Calculated properties

Compound & System & Functional & Remark & Result \\
\hline
CH2NH* on Al/Cu-terminated η2-CuAl(001), Miller indices in the b < c < a setting & - & detailed balance with unit sticking on r2SCAN+rVV10//rev-vdW-DF2 & the same calculation in rev-vdW-DF2 missed its lab check on binding energies & log10 of the rate constant for desorption in s⁻¹ at 200 °C -4.9; log10 of the rate constant for desorption in s⁻¹ at 300 °C -1.0; log10 of the rate constant for desorption in s⁻¹ at 400 °C 1.8 \\
MgO & B_Mg–B_Mg complex, charge +1, spin 1/2, about C2 symmetry, nucleus: O with 6 Mg at 2.01 to 2.13 Å, 4.05 Å from the atom with the most spin, mean of 2 alike & PBEsol on HSE06 geometries & this charge is never the stable one & isotropic ¹⁷O HFCC -1.66 MHz; anisotropic part b of the ¹⁷O hyperfine interaction (A∥ = a_iso + 2b) -0.41 MHz; e²qQ/h for ¹⁷O -0.26 MHz; N↑ − N↓ in the atom's Voronoi cell 0.002 electrons \\